DFT results

Q: What does PET-MAD-S 1.6 (machine-learned potential) give for zinc telluride [P6422]?
A: The softest optical mode frequency at q = 0 (negative if unstable) is 54.29 cm⁻¹.